Computed values

orthorhombic potassium cadmium telluride (K₂CdTe₂) in Ibam was studied in DFT-PBEsol, where its V/N equals 37.3 Å^3/atom.

Within DFT (r2SCAN), NaCl-type barium oxide (ε_[001] = +2.4%, uniaxial) is found to have a V/N of 21.6 Å^3/atom.

orthorhombic Y-Pt-In compound Y₂Pt₂In in Immm was studied in DFT (r2SCAN), where its V/N equals 22.0 Å^3/atom.

Within SevenNet-0 (machine-learned potential), monoclinic B₄N₂AsP in Pm (3 GPa) (remark: doubtful: it relaxed to a cell whose proportions differ from the given one's by over 8%) is found to have a V/N of 8.8 Å^3/atom.

Within DFT-PBEsol, tetragonal SnSSe in I4₁md is found to have a V/N of 24.8 Å^3/atom.

orthorhombic ordered Sn₀.₂₅Ge₀.₇₅ in Pmn2₁ was studied in DFT-PBEsol, where its V/N equals 25.6 Å^3/atom.

rhombohedral barium copper silicide (BaCu₃Si) in R3m was studied in DFT (r2SCAN), where its V/N equals 19.5 Å^3/atom.

Within MS-PBEl, hexagonal rhenium aluminum boride (ReAlB₄) in P6/mmm is found to have a V/N of 8.6 Å^3/atom.